DFT results

* α-cristobalite SiO₂(101) surface with 4.9 single silanol groups/nm², reaction O-W(NtBu)2(NMe2)* + NH3 → O-W(NtBu)(NH2)(NHtBu)(NMe2)* (addition across a double bond; following O-H* + W(NtBu)2(NMe2)2 → O-W(NtBu)2(NMe2)* + HNMe2; the grafted W is bonded to one O of the surface), simulation cell of area 1.63 nm²: HSE06-D3(BJ)//r²SCAN+rVV10 (remark: not checked against measurements) transition-state energy relative to the separated reactants 0.98 eV, Ea,rev 0.69 eV
* amorphous SnO2, reaction Sn-O + NH3 → Sn-NH2 + H-O of one molecule with one Sn-O bond, at one 2.01 Å bond picked for a low transition state, with the attacked Sn bonded to 6 O, and the leaving O to 3 Sn at angles of 132° and 138° to the bond: rev-vdW-DF2 on r²SCAN+rVV10 geometries (remark: barely checked against measurements; a learned potential made the glass; other bonds change too; probably about 0.2 eV too low, to judge by coupled cluster on molecules; the search is unsure in glasses with a metal; includes the molecule's move from another atom, where it may react more easily; the attacked bond doesn't fully break) barrier height from the molecule's lowest-energy configuration adjacent to the bond 0.50 eV
* orthorhombic Hf0.5Zr0.5O2 between TiN(111) electrodes with 5.6 more O per nm², Hf atom (bonded to 6 O at 2.05 to 2.37 Å and 1 N at 2.09 Å; bonded to the added N; 2.8 Å into the orthorhombic Hf0.5Zr0.5O2 from the electrode's outer plane that the polarization points towards) at interstitial N (1.5 Å outside the electrode's outer plane that the polarization points towards) in a stack: PBEsol ΔSCF on r²SCAN geometries (remark: atoms' shifts narrowly missed their lab check; one small model of the interface; the oxide has a head-to-head domain wall; includes a wider rearrangement of the stack; without the defect, a final state screened by an electron from the metal, up to 1 eV under the poorly screened one; a final state screened by an electron from the metal, up to 1 eV under the poorly screened one; the frozen core made Hf's shifts 21% too large in test molecules) Hf 4f core-level shift (CLS) referenced to the same atom in the defect-free cell -0.44 eV, Hf 4f core-level shift in the initial-state approximation, with respect to the same atom in the absence of the defect -0.49 eV, final-state term of ΔEB(Hf 4f) relative to the same atom in the defect-free model 0.05 eV
* germanium (100)-(2×1) surface with one SH group and one hydrogen atom per dimer and the groups lined up on one side of the row, band of the S-H stretch of SH bonded to Ge and Hf (one mode per cell) at the reacting site after the step S-H* + HfCl4 → S-HfCl3* + HCl, simulation cell of 1.3 nm²: r²SCAN+rVV10 (remark: the product may have lower forms) wave number (harmonic) 2635 1/cm, ν_anh (Morse estimate) 2527 1/cm, harmonic wavenumber ν̃ of the deuterated analogue (D instead of H) 1892 1/cm